{"formula": "PdNi2Al3(101) slab", "sg": "No. 123", "case": "11.1 Å slab", "xc": "PET-OMat-S (machine-learned potential)", "surface energy [J/m²]": 1.88}
{"formula": "Sc4O(110) slab", "sg": "No. 64", "case": "8.4 Å slab", "xc": "HSE06", "remark": "doubtful: it includes the strain energy of another functional's geometry", "surface energy [J/m²]": 1.48}
{"formula": "Sc5BiSe4", "sg": "Immm", "case": "(010) surface, 8.3 Å film", "xc": "SevenNet-0 (machine-learned potential)", "surface energy [J/m²]": 0.36}
{"formula": "Co2Ni3", "sg": "No. 139", "xc": "r2SCAN", "density of states within about 0.2 eV of the Fermi level [states/eV per atom]": 0.788, "spin polarisation near the Fermi level [%]": -63.77, "largest spin moment on one atom [μB]": 1.913}
{"formula": "Mg4As7P", "sg": "No. 1", "xc": "r2SCAN", "bulk modulus [GPa]": 49}
{"formula": "trinickel phosphide (Ni3P)", "case": "slab model of the (001) surface, about 10 Å thick, with platinum in place of the outermost nickel", "xc": "TM", "computed band gap [eV]": 0.00}
{"formula": "orthorhombic silicon diselenide", "case": "Ir_Si, 1 of 12 replaced", "xc": "r²SCAN+D3(BJ)", "lattice constant a [Å]": 5.827, "lattice constant b [Å]": 9.779, "lattice constant c [Å]": 5.966, "mean distance from the doped site to its 4 nearest neighbours [Å]": 2.350, "change in volume per atom [%]": 1.040}
{"formula": "FeCoAs", "sg": "No. 189", "xc": "HISS", "density of states within about 0.4 eV of the Fermi level [states/eV per atom]": 0.181, "spin polarisation near the Fermi level [%]": 9.95, "largest spin moment on one atom [μB]": 3.247}